At the r2SCAN+rVV10 level, KAg2NbSe4 [Ama2] shows a density of 4.75 g/cm³, an energy above competing phases of 21 meV/atom and a cohesive energy of 3.84 eV/atom.
At the the study of a defect (r2SCAN+rVV10, against HSE06's band edges) level, interstitial Br in Mg2CdSeS2 [#36] shows a defect's formation energy in mid-gap, under the growth that favours it of 2.07 eV and an interstitial's formation energy in mid-gap, from its element of 0.99 eV.